| compound | space group | system | theory | result | experiment |
|---|---|---|---|---|---|
| TaVFe2SnSb | P-4m2 | - | r2SCAN | volume 18 Å³ per atom | - |
| Cs2KOsO6 | P-421m | - | r2SCAN | formation energy per atom -1.4 eV per atom | - |
| NiCr2GeO6 | R3 | - | r2SCAN+U | modulus of rigidity 119 GPa; Young's modulus of elasticity 305 GPa | - |
| HfTi4Cu8Al3 | Pm-3m | - | PBEsol | compression modulus 144 GPa | - |
| BaHfSnTe5 | P1 | - | r2SCAN | magnetic moment 0.0 μB per atom | - |
| molybdenum sesquioxide | Pbcn | - | r2SCANh | calculated min. direct gap 1.68 eV; volumetric mass density 7.51 g/cm³ | - |
| Sm4SeS3 | C2/m | - | r2SCAN | volume 23 Å³ per atom | - |
| Co2GeO5 | P21/c | - | r2SCAN+U | volume 9 Å³ per atom | - |
| RhVS4 | P21/m | - | r2SCAN+rVV10 | formation energy per atom -0.7 eV per atom | - |
| β-berlinite (aluminum orthophosphate) | - | - | r2SCAN | volumetric mass density 2.37 g/cm³; ΔE vs. competing phases 14 meV atom⁻¹; atomisation energy per atom 5.90 eV per atom | AlPO4 (berlinite, P3121): density 2.618 g/cm³ (calculated from X-ray cell) |
| LaCu3O6 | P21/c | - | r2SCAN | formation energy per atom -1.4 eV per atom | - |
| Al2MoO5 | P-1 | - | r2SCAN | volume 10 Å³ per atom | - |
| ZnGeF4 | I-4 | - | r2SCAN | magnetic moment 0.0 μB per atom | - |
| Mg2TiS4 | Cmmm | - | r2SCAN | compression modulus 61 GPa | - |
| K2Mg2Al2(OH)F11 | P212121 | - | r2SCAN | compression modulus 43 GPa | - |
| Cs2OsO5 | Fmm2 | no spin | r2SCAN | calculated energy gap 2.2 eV | - |
| Fe4SiAs3 | P63/mmc | - | r2SCAN | magnetic moment 0.0 μB per atom | - |
| Hf3Mn2GaN | Fd-3m | - | r2SCAN | compression modulus 139 GPa | - |
| NiS | P4/nmm | - | r2SCAN+rVV10 | volumetric mass density 4.66 g/cm³; atomisation energy per atom 4.33 eV per atom; electronic density of states at the Fermi level N(EF) 0.999 per eV per atom | NiS (millerite, R3m): density 5.3 g/cm³; NiS (phase not stated): cohesive energy 797 kJ/mol (heats of formation) |
| Ba2WPN5 | R3m | - | r2SCAN | formation energy per atom -0.9 eV per atom | - |
| ThGaSi | I41md | - | r2SCAN | magnetic moment 0.0 μB per atom | - |
| silicon dioxide | C2/m | - | r2SCAN | formation energy per atom -2.8 eV per atom | SiO2 (alpha quartz, P3121): formation enthalpy -910.7 kJ/mol (single crystal, 298.15 K) |
| Ba2Sr6Ti5Re3O24 | C2/m | - | r2SCAN+U | volumetric mass density 6.65 g/cm³; ΔE vs. competing phases 20 meV atom⁻¹ | - |
| GeSi2Te5 | P-3m1 | - | r2SCAN+rVV10 | volumetric mass density 5.46 g/cm³; ΔE vs. competing phases 170 meV atom⁻¹; atomisation energy per atom 3.19 eV per atom; electronic density of states at the Fermi level N(EF) 0.50 per eV per atom | - |